Simulation summary

Formula	Space group	Case	Method	Remark	Result
HfO2	Pca21	Mg on Hf's site next to a vacancy of O, charge +1, spin 1/2, on the O site with 3 Hf at a mean 2.10 Å, about C1 symmetry, nucleus: O with 1 Mg at 2.06 Å and 3 Hf at 2.10 to 2.21 Å, 2.86 Å from the atom with the most spin	HSE06 hybrid DFT	this charge is never the stable one; the electron may be partly the host's own; the sign means little, as η is near 1	e²qQ/h for ¹⁷O 1.25 MHz; η 0.94
alpha-aluminum(III) oxide	R-3c	Ga_Al-Mg_Al, charge +1, spin 1, about C1 symmetry, nucleus: O with 4 Al at 1.87 to 2.01 Å, 2.5 Å from the atom with the most spin	r2SCAN on HSE06 geometries	-	e²qQ/h for ¹⁷O -1.00 MHz; N↑ − N↓ in the atom's Voronoi cell 0.138 electrons